half-Heusler PbPtHf (F-43m, cubic)
functional: r²SCAN+SOC
remark: doubtful: it includes the strain energy of another functional's geometry
ΔH_f: -0.78 eV per atom

Zn4Au8FeMn3 (Pm-3m, cubic)
functional: MACE-MPA-0 (machine-learned potential)
ΔH_f: -0.12 eV per atom

vacancy-ordered double perovskite Cs2TeCl6 (Fm-3m, cubic)
functional: DFT (PBEsol)
ΔH_f: -1.39 eV per atom

Ga2Te2Se (Cc, monoclinic)
functional: OFR2
remark: doubtful: it includes the strain energy of another functional's geometry
ΔH_f: -0.43 eV per atom